| Crystal | Case | Theory | Remark | Mean C–Hf bond distance between adsorbate and surface [angstrom] | Mean C–O bond distance between adsorbate and surface [angstrom] | Mean N–Hf bond distance between adsorbate and surface [angstrom] | Mean Bader charge summed over the atoms of a molecule's largest adsorbed fragment [e] | Change in the cell's dipole moment from the uninhibited surface (positive if its positive end points outward) [e Å] |
|---|---|---|---|---|---|---|---|---|
| amorphous HfO2 with 6.7 OH per nm² | inhibitor layer of pentanenitrile (bound by BuCN + H* → C5H10N*), 1.19 nm² cell, 0.8 molecules per nm² | r2SCAN+rVV10 | one patch of a glass that a learned potential made; this layer may not form | 2.70 | 1.29 | 2.28 | 0.55 | 0.23 |